At the HSE06@PBE level, the (100) surface of GaAlN2 (space group Pmn21, No. 31) (6.3 Å thick layer) shows an electron affinity of 3.28 eV.
At the PBE level, Se incorporated on the S sublattice in a sheet of MoSTe (1 out of 12) (remark: doubtful) shows an electron affinity of 3.40 eV.